Computed values

EAM (force field) predicts that CoCuAl (space group P3m1) (remark: doubtful: it relaxed to a cell whose proportions differ from the given one's by over 8%; without LO-TO splitting) has a highest phonon wavenumber at q = 0 (without LO–TO splitting) of 262 cm⁻¹.